Calculated properties

Calculations on gaseous Sn(OH)3 with PBE0-D3(BJ) yield a distance from the central Sn to the ligand O atom of 1.972 angstrom, an IAO atomic charge at the Sn centre of 1.38 e and a QTAIM charge on the central Sn of 1.81 e.
With B3LYP-D4/C-PCM, we obtain for the second transition state in the aqueous cleavage of the Sn-O bond of Sn(OH)3-OSi(OH)3 (a cluster model of a silicate of Sn) by F⁻ (3 further explicit waters, etchant at 1 mol/L, a path on which the metal first binds the new group; at this point: 2 H transfers) a r(Sn–O_leaving) of 2.216 angstrom and a magnitude of the imaginary frequency ν‡ of 676 cm⁻¹.
Calculations on gaseous Sn(OtBu)3⁺ (singlet, cation of: tris(tert-butoxo)tin) with ωB97X-D3(BJ) yield a center-to-ligand Sn-O separation of 1.894 angstrom and an oxygen–tin–oxygen angle of 120 degrees.
Calculations on the transition state in the aqueous cleavage of the Sn-O bond of Sn(OH)3-OGa(OH)2(H2O) (a cluster model of an oxide of In, Ga, Zn or Sn, such as IGZO or ITO) by acid hydrolysis with H3O⁺ (3 further explicit waters, etchant at 1 mol/L, hydrolysis; at this point: Sn-O breaks and H transfer) with B3LYP-D4/C-PCM yield a r(Sn–O_leaving) of 3.338 angstrom and a magnitude of the imaginary frequency ν‡ of 60 cm⁻¹.
With B3LYP-D4/C-PCM, we obtain for the first transition state in the aqueous cleavage of the Sn-O bond of Sn(OH)3-OSi(OH)3 (a cluster model of a silicate of Sn) by HCl (3 further explicit waters, etchant at 1 mol/L, its parts already together, a path on which the metal first binds the new group; at this point: Sn-Cl forms) a r(Sn–O_leaving) of 1.962 angstrom, a magnitude of the imaginary frequency ν‡ of 69 cm⁻¹, a bond-forming Sn–Cl distance of 3.406 angstrom and a ∠(incoming group···central atom–leaving group) of 80 degrees.
Calculations on the second saddle point along the reaction path for Sn–O bond rupture by HF in water-solvated Sn(OH)3-OSn(OH)3 (cluster model for SnO2) (3 further explicit waters, etchant at 1 mol/L, a path on which the metal first binds the new group; at this point: Sn-O breaks) with B3LYP-D4/C-PCM yield a r(Sn–O_leaving) of 3.132 angstrom and a magnitude of the imaginary frequency ν‡ of 57 cm⁻¹.
Calculations on the second intermediate in the aqueous cleavage of the Sn-O bond of Sn(OH)3-OSn(OH)3 (a cluster model of SnO2) by H2O2 (keeping its O-O bond) (3 further explicit waters, etchant at 1 mol/L, a path on which the metal first binds the new group; at this point: with the bond whole and a new group other than water on the metal) with B3LYP-D4/C-PCM yield a r(Sn–O_leaving) of 2.121 angstrom.
With B3LYP-D4/C-PCM, we obtain for the 3rd TS of Sn-O scission in SnO2 wet etching (etchant H2SO4, water solvent, cluster model Sn(OH)3-OSn(OH)3) (3 further explicit waters, etchant at 1 mol/L, its parts already together, a path on which the metal first binds the new group; at this point: Sn-O breaks) a r(Sn–O_leaving) of 2.911 angstrom and a magnitude of the imaginary frequency ν‡ of 94 cm⁻¹.
Calculations on the fourth transition state in the aqueous cleavage of the Sn-O bond of Sn(CH3)(OH)2-OSn(OH)2CH3 (a cluster model of a tin-oxo resist) by HF2⁻ with NH4⁺ (3 further explicit waters, etchant at 1 mol/L, its parts already together, a path on which the metal first binds the new group; at this point: Sn-O breaks) with B3LYP-D4/C-PCM yield a r(Sn–O_leaving) of 3.284 angstrom and a magnitude of the imaginary frequency ν‡ of 49 cm⁻¹.
With B3LYP-D4/C-PCM, we obtain for the transition state in the aqueous cleavage of the Sn-O bond of Sn(OH)3-OSn(OH)2CH3 (a cluster model of a tin-oxo resist) by acid hydrolysis with H3O⁺ (3 further explicit waters, etchant at 1 mol/L, hydrolysis; at this point: Sn-O breaks) a r(Sn–O_leaving) of 3.103 angstrom and a magnitude of the imaginary frequency ν‡ of 90 cm⁻¹.
Calculations on the second intermediate in the aqueous cleavage of the Sn-O bond of Sn(OH)3-OSn(OH)3 (a cluster model of SnO2) by H3PO4 (3 further explicit waters, etchant at 1 mol/L, a path on which the metal first binds the new group; at this point: with the bond whole and a new group other than water on the metal) with B3LYP-D4/C-PCM yield a r(Sn–O_leaving) of 2.110 angstrom.
With ωB97X-D3(BJ), we obtain for gaseous Sn(OH) (name: hydroxotin) a tin–oxygen distance of 1.981 angstrom.
With B3LYP-D4/C-PCM, we obtain for the second transition state of F⁻ attack on the SnO2 model cluster Sn(OH)3-OSn(OH)3 in aqueous solution (Sn–O cleavage pathway) (6 further explicit waters, etchant at 1 mol/L, a path on which the metal first binds the new group; at this point: H transfer) a r(Sn–O_leaving) of 2.300 angstrom and a magnitude of the imaginary frequency ν‡ of 679 cm⁻¹.
Calculations on the second intermediate in the aqueous cleavage of the Sn-O bond of Sn(OH)3-OSi(OH)3 (a cluster model of a silicate of Sn) by HF2⁻ (3 further explicit waters, etchant at 1 mol/L, a path on which the metal first binds the new group; at this point: with the bond whole and a new group other than water on the metal) with B3LYP-D4/C-PCM yield a r(Sn–O_leaving) of 2.029 angstrom.
Calculations on the first intermediate in the aqueous cleavage of the Sn-O bond of Sn(OH)3-OSi(OH)3 (a cluster model of a silicate of Sn) by H2O2 (keeping its O-O bond) (3 further explicit waters, etchant at 1 mol/L, a path on which the metal first binds the new group; at this point: with the bond whole and a new group other than water on the metal) with B3LYP-D4/C-PCM yield a r(Sn–O_leaving) of 2.023 angstrom.
Calculations on the third intermediate in the aqueous cleavage of the Sn-O bond of Sn(CH3)(OH)2-OSn(OH)2CH3 (a cluster model of a tin-oxo resist) by HF (3 further explicit waters, etchant at 1 mol/L, a path on which the metal first binds the new group; at this point: with the bond whole and a new group other than water on the metal) with B3LYP-D4/C-PCM yield a r(Sn–O_leaving) of 2.382 angstrom, an internuclear separation R(Sn–F) of the new bond of 2.038 angstrom and a new bond–leaving group bond angle of 169 degrees.